[r²SCAN+rVV10] C12H9BrCl2N2O4 (P-1): formation energy = -0.26 eV per atom
[r2SCAN] Mg2Pd5Zn (Pbam): formation energy = -0.61 eV per atom
[r2SCAN] CaLaNpO6 (P-31c): formation energy = -3.16 eV per atom
[r2SCAN] TiNbB3 (Cmcm): formation energy = -0.99 eV per atom
[r2SCAN] Rb3Li2AuF9 (P-3m1): formation energy = -2.44 eV per atom
[r2SCAN] Mg4Pd2Ag3 (P-3m1): formation energy = -0.38 eV per atom
[r²SCAN+rVV10] Li3Tl3MgBr8 (R-3m): formation energy = -1.38 eV per atom
[r2SCAN] Ni12Ge3Sb (P4/mmm): formation energy = -0.20 eV per atom